rev-vdW-DF2 predicts that CH3 adsorbed on Si-terminated CoSi2(111) precovered with 2.7 Me-amd per nm² (1.49 nm² cell, Me-amd: N,N'-dimethylacetamidinate) (remark: the layer has a lower arrangement that the search missed) has a d(C_ads–Si_surf), shortest of 1.92 Å and an adsorbate C–H bond length of 1.10 Å.